Formula & Space group & Case & Method & Remark & Result \\
\hline
XeF2 on pristine rutile-type TiO2(110) & - & coverage 0.87 per nm², reacted: split into Xe (on Ti) and 2 × F (on Ti), 2 Xe-F bonds opened & RPBE-D3//r2SCAN+rVV10 & not checked against measurements; depends on the slab's thickness; other products may be lower & reaction energy for chemisorption from the gas, with reaction at the surface (negative = exothermic) -1.80 eV \\
P42/nmc tetragonal Hf0.5Zr0.5O2 containing 9.38% yttrium and 9.38% vanadium on the metal sites & - & 0 GPa, Hf13Zr13Y3V3O64 quasirandom supercell, single configuration & r2SCAN+rVV10 & this method missed its lab check & mean strain-clamped static permittivity, electronic plus ionic 38.7; smallest principal static relative permittivity, strain-clamped 23.9; intermediate principal static dielectric constant (strain-clamped) 39.9; maximum principal static dielectric constant, strain-clamped 52.3 \\
initially bare 4H-SiC(11-20) slab + 11.2 H nm⁻² & - & 1.07 nm² supercell & r2SCAN+rVV10 & this method missed its lab check on level shifts & vacuum level shift relative to the unmodified surface, referenced to the electrostatic potential deep in the slab -0.79 eV \\
amorphous gallium-zinc oxide (1:2 Ga:Zn) & - & O atom (bonded to 1 Ga and 3 Zn; to 1 Ga and 2 Zn without the defect; 3.61 Å from the defect) at an O vacancy (charge +2; the missing O was bonded to 3 Zn; nearest metals Zn at 1.8 Å, Zn at 1.9 Å, Ga at 3.0 Å, Ga at 3.1 Å and Ga at 3.2 Å) & HSE06 on r2SCAN geometries & such values missed their lab check; a learned potential made the glass; includes a lasting rearrangement of the glass & ¹⁷O quadrupolar coupling constant C_Q 3.70 MHz \\
RuSi & #221 & Ar bound to the Ru vacancy, Ar adjacent to 8 Si and 6 Ru & DFT-r2SCAN & not checked against measurements; the small cell strains the interstitial, raising its energy & Eb of interstitial Ar to the vacancy (no ZPE, Eb > 0 for attraction) 4.63 eV; ZPE-corrected binding energy of interstitial argon to the vacancy (positive for attraction) 4.64 eV \\
hydroxylated α-Al2O3(0001), with 15.3 bridging OH per nm² & - & surface Al atom (bonded to 5 O; 1.4 Å below the adsorbate-free surface's top heavy atom) beside intact adsorbed NbCl5, coverage 0.73 per nm² & r2SCAN ΔSCF on r2SCAN+rVV10 geometries & its lab check passed, but had no case like this; its calibration, in a metal, may not carry over; a bond of the surface opens & Al 2p3/2 binding energy (referenced to the vacuum level of the adsorbate-free surface, calibrated to one measured line) 77.95 eV \\
non-crystalline GeS2 & - & one H2O molecule, bottleneck of one cell, d(center–nearest atom) = 2.58 Å in the unperturbed host, guest–host d_min = 2.44 Å for H···S & transition-state theory on r2SCAN+rVV10 & not checked against measurements; a learned potential made the glass; may hold only below about 10^3 Pa; what the saddle joins is unconfirmed; the barrier is only a lower bound for its path; one of the path's saddles is unconfirmed, so the barrier may be too low; a lower path may be missing; uncertain by an order of magnitude or more; a real film may be far more permeable & log10 of that cell's dilute-gas permeability in mol/(m s Pa) at 25 °C -17.4 \\
In_Ru substitutional defect in amorphous Ru70Ta30 & - & avg. over sites & DFT-r2SCAN & not checked against measurements; a learned potential made the glass & substitution energy relative to bulk In and bulk Ru 0.82 eV \\
amorphous gallium-zinc oxide (5:1 Ga:Zn) & - & O atom (neighbours Ga at 1.80 Å (which has 3 O), Ga at 1.82 Å (4 O); 3.53 Å from the defect) at an O vacancy holding one H (charge 0; as H on metal; the missing O was bonded to 3 Ga; nearest metals Ga at 1.8 Å, Ga at 1.9 Å, Ga at 2.5 Å, Ga at 3.0 Å and Zn at 3.0 Å) & DFT-r2SCAN & not checked against measurements; a learned potential made the glass; this form is never the stable one in HSE06 & isotropic ¹⁷O hyperfine constant a_iso -40.9 MHz; smallest-magnitude principal component of the oxygen-17 hyperfine interaction -11.7 MHz; principal ¹⁷O hyperfine coupling constant of intermediate magnitude -12.5 MHz; principal ¹⁷O hyperfine coupling constant of largest magnitude -98.4 MHz \\
polar o-HfO2 co-doped on the cation sublattice with Al (6.25%) and Mo (3.12%) & - & 0 GPa, Hf29Al2MoO64 quasirandom supercell, single configuration & r2SCAN+rVV10 & not checked against measurements; uncertain, as one strain is very soft & Hill average of the bulk modulus, KH 196 GPa; shear modulus G (VRH) 108 GPa \\
amorphous indium-gallium oxide (1:5 In:Ga) & - & O atom (bonded to 3 Ga; 2.78 Å from the defect) at an O vacancy with two H 4.2 and 7.2 Å away (charge +2; as one H on metal and a hydroxyl; the missing O was bonded to 3 Ga; the metals nearest to the vacant site are Ga at 1.9 Å, Ga at 2.2 Å, Ga at 2.3 Å, Ga at 3.0 Å and Ga at 3.0 Å) & DFT-r2SCAN & not checked against measurements; a learned potential made the glass; without the cell's charged background, about 0.2 eV higher per unit of positive charge; with the core hole its sign may differ & ΔEB(O 1s, initial state) with respect to the pristine-film O average 0.60 eV; defect-induced initial-state shift in the O 1s binding energy of the same atom -0.16 eV \\
orthorhombic Sb2S3 & - & point defect Si_{S}, 4c site, 3 Sb neighbors, mean distance 2.75 Å, chemical potentials giving the lowest formation energy: Δμ(Si) = -1.19 eV, Δμ(S) = -0.53 eV (elemental references) & r2SCAN+rVV10 with HSE06 band edges & not checked against measurements & formation energy (charge +3, Fermi level at VBM) -0.38 eV; formation energy (charge +2, Fermi level at VBM) 0.38 eV; formation energy (charge +1, Fermi level at VBM) 1.81 eV; formation energy (charge 0, Fermi level at VBM) 2.62 eV; formation energy (charge -1, Fermi level at VBM) 4.24 eV \\
freestanding (001)-oriented monoclinic Hf0.5Zr0.5O2 (P21/c) thin film with a thickness of 6 cation layers & - & Hf and Zr in alternate planes, 2×1 cell, bare, doped with 1 Si for Hf per 53 Å² cell, dopants in the outermost cation layer at the face with the lower vacuum level before doping & one-shot HSE06 on r2SCAN+rVV10 orbitals and geometries & not checked against measurements; includes a lasting rearrangement of the host & energy of solution of silicon from α-cristobalite, releasing monoclinic HfO2 -0.340 eV per Si \\
AlN:Si with compensating cation vacancies, layered hexagonal with the layers fixed flat, cation-site fractions 6.25% Si and 2.08% vacant & - & epitaxially strained to the (0001) plane of the wurtzite phase at 0% biaxial strain, single Al44Si3N48 SQS & r2SCAN+rVV10 & - & effective number of nearest neighbors of Al 3.6; mean Al bond length 1.823 Å; effective number of nearest neighbors of Si 3.6; mean Si bond length 1.715 Å; effective number of nearest neighbors of N 3.5; mean N bond length 1.815 Å \\
wurtzite AlN & - & C_{N}–Sc_{Al} center, charge 0, spin 1/2, about C3v symmetry, nucleus: Al with 3 N at 1.88 to 1.90 Å and 1 C at 1.95 Å, 1.95 Å from the atom with the most spin, mean of 3 alike & DD-PBE0 on HSE06 geometries & the isotropic part lacks core polarization & ²⁷Al isotropic hyperfine coupling constant -26.0 MHz; ²⁷Al dipolar hyperfine coupling b (A∥ = a_iso + 2b) 1.75 MHz \\
gas-phase protolysis SiH(N(CH3)2)3 + HCl → SiCl(N(CH3)2)3 + H2 & - & - & r2SCAN-D4//ωB97X-D3(BJ) & - & heat of reaction ΔH at 298 K -112.2 kJ mol⁻¹ \\